At the DFT (r2SCAN) level, Rh$_{14}$CuZn in P4/mmm shows a DOS at the Fermi level of 1.38 per eV per atom.
According to DFT (r2SCAN), Y$_{2}$TiRh$_{2}$ in C2/c has a DOS at the Fermi level of 0.81 per eV per atom.
According to DFT (r2SCAN), V$_{2}$RuN in P6$_{3}$/mmc has a DOS at the Fermi level of 0.57 per eV per atom.
According to DFT (r2SCAN), La$_{2}$Co$_{3}$PtAs$_{4}$ in P-4m2 has a DOS at the Fermi level of 0.37 per eV per atom.
At the DFT (r2SCAN) level, Ti$_{3}$PtC$_{2}$ in P6$_{3}$/mmc shows a DOS at the Fermi level of 0.58 per eV per atom.
According to DFT (r2SCAN), B2 ZrCu has a DOS at the Fermi level of 0.52 per eV per atom.
At the DFT (r2SCAN) level, Pd$_{5}$Ga in Cmmm shows a DOS at the Fermi level of 0.90 per eV per atom.
At the r²SCAN+rVV10 level, Ba$_{2}$GaGeAs in P2$_{1}$/m shows a DOS at the Fermi level of 0.025 per eV per atom.
At the DFT (r2SCAN) level, LaZn$_{2}$Al$_{3}$ in C2/m shows a DOS at the Fermi level of 0.30 per eV per atom.
At the DFT (r2SCAN) level, Hf3Nb3Ru10B4 in Amm2 shows a DOS at the Fermi level of 0.22 per eV per atom.
According to DFT (r2SCAN), Sc$_{3}$SiC in P4/mbm has a DOS at the Fermi level of 0.50 per eV per atom.
According to DFT (r2SCAN), Y$_{5}$Cu$_{4}$Al in P4/mmm has a DOS at the Fermi level of 0.63 per eV per atom.